Calculations on a Zn vacancy (V_Zn) in zincite (zinc oxide) (charge 0, spin 1, about Cs symmetry, nucleus: Zn with 4 O at 1.94 to 2.00 Å, 2.0 Å from the atom with the most spin, mean of 2 alike, the higher in isotropic coupling's size of 2 such) with hybrid DFT (HSE06) (remark: the isotropic part lacks core polarization) yield a principal ⁶⁷Zn hyperfine value (smallest in size) of -8.64 MHz, a principal ⁶⁷Zn hyperfine value (middle in size) of -9.11 MHz and a principal ⁶⁷Zn hyperfine value (largest in size) of -11.7 MHz.
Calculations on Os incorporated on the Ga sublattice (Os_Ga) in IGZO (P2/m) (Ga and Zn ordered in rows, charge +3, spin 1, about Cs symmetry, nucleus: Zn with 4 O at 1.91 to 2.10 Å, 3.32 Å from the atom with the most spin, mean of 2 alike) with hybrid DFT (HSE06) (remark: the isotropic part lacks core polarization) yield a principal ⁶⁷Zn hyperfine value (smallest in size) of 2.06 MHz, a principal ⁶⁷Zn hyperfine value (middle in size) of 2.37 MHz and a principal ⁶⁷Zn hyperfine value (largest in size) of 3.12 MHz.